First-principles data

With DD-r2SCANH with spin-orbit coupling, we obtain for BaSrNF (R3m) a computed electronic band gap of 3.1 eV.
With PBE, we obtain for sodium wolframate (P2/c, #13) a magnetic moment per atom of 0.0 μ_B/atom.
Calculations on CsHg2Sb3 (Cmcm) with r2SCAN yield an average volume per atom of 35 A^3/atom.
Calculations on CaEuZr2O6 (Pmn21, #31) with r2SCAN yield a ΔH_f of -3.6 eV/atom.